First-principles data

formula & system & method & remark & segregation energy to the free surface, referenced to a substitutional solute in bulk W, most favourable site on either fracture surface (negative favours segregation) [eV] \\
\hline
Ta-doped Σ3 (111)[11̄0] symmetric tilt grain boundary in bcc W & area per solute atom of 0.70 nm² & r2SCAN & not checked against measurements & -0.14 \\